Calculations on CoWP [Pnma] (at 12 GPa) with DFT (PBE) yield a calculated Eg of 0.00 eV.

With r2SCAN meta-GGA, we obtain for TiSiGe [Pnma, #62] a N(E) within ~0.4 eV of EF of 0.514 states/eV per atom.

With PW91, we obtain for MoTaW2 [P4/mmm, #123] (at the lattice parameters of TiTaW2) a N(E) within ~0.2 eV of EF of 0.390 states/eV per atom and an average electron speed at the Fermi level of 7.631 10⁵ m/s.

Calculations on Sr2NbZrO6 [P4/mmm] with SevenNet-l3i5 (machine-learned potential) yield a wavenumber of the lowest-lying optical phonon at the Brillouin zone centre (negative if imaginary) of -36.36 1/cm.

With MACE-MPA-0 (machine-learned potential), we obtain for VO2(B) (biaxially strained by +2% in the (100) plane) an E_strain of 6.020 meV/atom and a mean in-plane stress σ∥ (positive = tensile) of 3.927 GPa.

Calculations on CuZr [Pm-3m] (+1.5% biaxial strain in the (111) plane) with DFT-LDA (remark: doubtful) yield a mean in-plane stress σ∥ (positive = tensile) of 3.077 GPa.

With MACE-MPA-0 (machine-learned potential), we obtain for TaNb2TiC3 [R3m, #160] (remark: without LO-TO splitting) a highest phonon wavenumber at q = 0 (without LO–TO splitting) of 637 1/cm.

Calculations on CaZnO2 [R-3m, #166] with HSE06 hybrid DFT yield a calculated Eg of 3.93 eV.

Calculations on ordered Sc0.5Ga0.5N [R-3m, #166] with DFT (PBE) (remark: without LO-TO splitting) yield a highest phonon wavenumber at q = 0 (without LO–TO splitting) of 620 1/cm.

Calculations on cubic ReO3 (under uniaxial strain of -1% in the [001] direction) with MACE-MPA-0 (machine-learned potential) yield an E_strain of 2.574 meV/atom and a uniaxial stress σ (positive in tension) of -6.170 GPa.

With DFT (PBE), we obtain for Rh2O3 [R-3c] an atomic volume of 10.9 Å³/atom.

Calculations on CSi2O6 [C222, #21] with r2SCAN meta-GGA yield an atomic volume of 11.5 Å³/atom.

Calculations on Cd3SnSe3Te [P3m1, #156] with DFT (PBEsol) yield an E_form of -0.39 eV/atom.

Calculations on a 2D slab of ordered PbS0.5Se0.5 (uniaxial Δa/a0 = +4% at fixed transverse dimensions, with a the shortest lattice vector) with DFT (PBEsol) yield a calculated lowest direct bandgap of 1.316 eV.

Calculations on GeSi3 [P3m1] (at 8 GPa) with GLLB-SC yield a calculated lowest direct bandgap of 1.281 eV.

Calculations on 27R-SiC with GFN1-xTB (tight binding) yield a CBM effective mass of 0.57 m_e. In experiments on SiC (phase not stated), the electron mass is 0.6 m_e (mean value).